{"formula": "NbSbO5", "sg": "C2/c, monoclinic", "xc": "r2SCAN", "field gradient Vzz (Nb) [×10²¹ V/m²]": -23.9, "field gradient's asymmetry (Nb)": 0.49, "quadrupole coupling size (Nb) [MHz]": 185, "highest NQR line (Nb) [MHz]": 30.2, "field gradient Vzz (Sb) [×10²¹ V/m²]": 9.01, "field gradient's asymmetry (Sb)": 0.72}
{"formula": "ErRu2P2", "sg": "I4/mmm, tetragonal", "xc": "r2SCAN", "interband ε2 (3 eV)": 13, "interband ε2 (5 eV)": 11}
{"formula": "BaGeF6", "sg": "R-3m, rhombohedral", "xc": "GW (G0W0@r2SCAN)", "computed least direct gap [eV]": 11.07, "quasiparticle weight at valence top": 0.81, "quasiparticle weight at conduction bottom": 0.88, "computed band gap with spin-orbit coupling [eV]": 11.07, "computed least direct gap with spin-orbit coupling [eV]": 11.07}
{"formula": "In2ZrSe3", "sg": "P2_1/m, monoclinic", "xc": "r2SCAN+rVV10", "energy above hull [meV/atom]": 39, "cohesive energy [eV/atom]": 4.19, "density [g/cm³]": 5.69}
{"formula": "Mg2Au2SbAs", "sg": "Pm, monoclinic", "xc": "r2SCAN", "electrons per atom (filled shells, Au 5d)": 9.7, "band centre from the Fermi level (filled shells, Au 5d) [eV]": -6.02, "electrons per atom (filled shells, Sb 5s)": 1.8, "band centre from the Fermi level (filled shells, Sb 5s) [eV]": -10.39, "electrons per atom (filled shells, Sb 5p)": 4.2, "band centre from the Fermi level (filled shells, Sb 5p) [eV]": -4.02}
{"formula": "Sr3TiV2O9", "sg": "C2, monoclinic", "xc": "r2SCAN+U", "hole mass (normal to the ab plane) [m_e]": 2.5, "hole mass (along b) [m_e]": 2.7, "hole mass (along a) [m_e]": 3.5}
{"formula": "Sr2SnAsP", "sg": "P21/m", "xc": "r2SCAN+rVV10", "energy above hull [meV/atom]": 85, "cohesive energy [eV/atom]": 3.77, "density [g/cm³]": 4.38, "formation energy with spin-orbit coupling [eV/atom]": -0.980}
{"formula": "NiIn2SnTe", "sg": "P4/mmm, tetragonal", "xc": "r2SCAN+rVV10", "states at the Fermi level per eV per atom of its element (Te 5p)": 0.24}
{"formula": "Hf5In2C3", "sg": "R-3m", "xc": "r2SCAN", "plasma frequency [eV]": 3.72, "rms Fermi velocity [×10⁵ m/s]": 6.28, "resistivity times mean free path [×10⁻¹⁶ Ω m²]": 23.4, "lowest plasma frequency [eV]": 1.34, "highest plasma frequency [eV]": 4.45, "resistivity times mean free path along best axis [×10⁻¹⁶ Ω m²]": 16.5}
{"formula": "ZnTiSb(PO4)3", "sg": "R3c, rhombohedral", "xc": "r2SCAN", "quadrupole coupling size (Ti) [MHz]": 6.46, "highest NQR line (Ti) [MHz]": 1.38, "field gradient Vzz (Sb) [×10²¹ V/m²]": -15.6, "field gradient's asymmetry (Sb)": 0.00, "quadrupole coupling size (Sb) [MHz]": 204, "highest NQR line (Sb) [MHz]": 61.3}
{"formula": "RbCrP2SeS6", "sg": "C2, monoclinic", "xc": "r2SCAN+rVV10", "electron density of states mass [m_e]": 7.5, "effective density of conduction states at 300 K [per cm³]": 5.1e+20, "distance to the next conduction band of its spin [eV]": 0.05, "hole mass [m_e]": 4.3, "hole density of states mass [m_e]": 6.4, "effective density of valence states at 300 K [per cm³]": 4.1e+20}
{"formula": "Hg2OsCl8", "sg": "C2/m, monoclinic", "xc": "r2SCAN+rVV10 shifted to the HSE06 gap", "refractive index at long wavelengths": 2.10, "electronic permittivity": 4.40, "refractive index at 589 nm": 2.27, "birefringence at long wavelengths": 0.348, "birefringence at 589 nm": 0.458, "onset of direct absorption at 1 per μm [eV]": 2.37}
{"formula": "La4IrAu", "sg": "P2_1/m, monoclinic", "xc": "r2SCAN", "elastic constant (C44) [GPa]": 18.3, "elastic constant (C55) [GPa]": 19.7, "elastic constant (C66) [GPa]": 0.8, "elastic constant (C15) [GPa]": -12.7, "elastic constant (C25) [GPa]": -0.8, "elastic constant (C35) [GPa]": -0.5}
{"formula": "Ag4Au2Ga", "sg": "P-1, triclinic", "xc": "r2SCAN", "resistivity times mean free path along worst axis [×10⁻¹⁶ Ω m²]": 13.2}
{"formula": "AgVSe2", "sg": "Pbcm", "xc": "r2SCAN", "field gradient Vzz (Se) [×10²¹ V/m²]": 7.80, "field gradient's asymmetry (Se)": 0.28}
{"formula": "LaYCu2GeSi", "sg": "P3m1, trigonal", "xc": "r2SCAN", "electrons per atom (filled shells, Cu 3d)": 9.7, "band centre from the Fermi level (filled shells, Cu 3d) [eV]": -3.43, "electrons per atom (filled shells, Ge 4s)": 1.4, "band centre from the Fermi level (filled shells, Ge 4s) [eV]": -8.76, "electrons per atom (filled shells, Ge 4p)": 3.4, "band centre from the Fermi level (filled shells, Ge 4p) [eV]": -2.42}